Calculated properties

DFT-PBEsol run on Ba3Zn2P4 in C2/m, Ag substituting for Zn, 1 in 8 finished: energy of substitution = 0.60 eV
DFT-PBEsol run on AgMnO4 in P21/c, (010) surface, 4.2 Å film finished: E_surf = 0.17 J/m^2
r²SCAN+SOC run on AuCo2Si4 in #166, Cd(Au) defect, 1 in 4 finished: density of states within about 0.4 eV of the Fermi energy = 0.356 states/eV per atom
vdW-DF2 run on β-TaLi3O4 in #15 (remark: doubtful: it includes the strain energy of another functional's geometry) finished: formation energy per atom = -2.84 eV atom⁻¹
DFT-HSE06 run on ZnLi2SiS4(100) in #82, 5.5 Å film finished: VBM depth below vacuum = 6.47 eV
DFT-PBEsol run on Cu2Pt3 in #164 finished: volume per atom = 13.8 A^3/atom
r²SCAN+D3(BJ) run on Cu2Mg2Ca in #139, neutral Ca(Mg) defect, 25-atom cell, from the pure elements finished: formation energy = 0.45 eV
DFT-HSE06 run on GaPt2Zr2(100) in #15, 8.8 Å film finished: theoretical Eg = 0.00 eV
r²SCAN+D3(BJ) run on bulk Janus 2H-MoSSe, free-standing 2D crystal, 1 layer (remark: doubtful) finished: directional harmonic mean hole mass ⟨1/mh*⟩⁻¹ = 3.878 m0
DFT-r2SCAN run on In3AsSSe2(100) in #31, 8.2 Å film finished: E_vac − E_CBM = 4.34 eV
DFT-HSE06 run on Cd2MgS2Se in #44 finished: theoretical minimum vertical band gap = 2.388 eV
DFT-r2SCAN run on W2B in #140, F(B) defect, 1 in 8 finished: a-axis length = 5.566 Å, length of lattice vector c = 4.813 Å, average distance from the dopant site to its 10 nearest neighbors = 2.458 Å, relative change in volume per atom = 1.307 %